r2SCAN meta-GGA run on TaN (No. 187), Fe_Ta defect finished: Bader charge of Fe = 0.79 e, magnetic moment of Fe = 2.88 μB, relaxation volume = -2.9 Å³, shortest Fe-N distance = 2.28 Å, shortest Fe-Ta distance = 2.83 Å
r2SCAN meta-GGA run on MoP (No. 187), vacancy-assisted Fe migration, replacing molybdenum, with a molybdenum-site vacancy as its partner finished: Bader charge of Fe (at the transition state) = 0.52 e, magnetic moment of Fe (at the transition state) = 2.12 μB, relaxation volume (at the transition state) = 0.1 Å³, shortest Fe-P distance (at the transition state) = 2.32 Å, shortest Fe-Mo distance (at the transition state) = 2.58 Å
r2SCAN meta-GGA run on Ta (No. 229), diffusion of interstitial Fe finished: Bader charge of Fe (at the transition state) = -1.18 e, magnetic moment of Fe (at the transition state) = 0 μB, relaxation volume (at the transition state) = 16.2 Å³, shortest Fe-Ta distance (at the transition state) = 2.19 Å
r2SCAN meta-GGA run on amorphous HfO2 with one added Fe atom, +2 charge state, average over supercells (remark: a learned potential made the glass) finished: Bader charge of Fe (at the transition state of migration) = 1.33 e, net spin moment (at the transition state of migration) = 4 μB, distance from Fe to its nearest atom (at the transition state of migration) = 1.82 Å, strain energy of the glass (at the transition state of migration) = 3.79 eV
r2SCAN meta-GGA run on Ni3Si (No. 221), diffusion of interstitial Fe finished: Bader charge of Fe (in the lowest state) = 0.46 e, magnetic moment of Fe (in the lowest state) = 2.79 μB, relaxation volume (in the lowest state) = 21.2 Å³, shortest Fe-Ni distance (in the lowest state) = 2.32 Å, shortest Fe-Si distance (in the lowest state) = 2.56 Å
r2SCAN meta-GGA run on W2C (P-31m), Fe migration by the interstitial mechanism finished: Bader charge of Fe (at the transition state) = 0.06 e, magnetic moment of Fe (at the transition state) = 1.91 μB, relaxation volume (at the transition state) = 11.8 Å³, shortest Fe-C distance (at the transition state) = 2.20 Å, shortest Fe-W distance (at the transition state) = 2.27 Å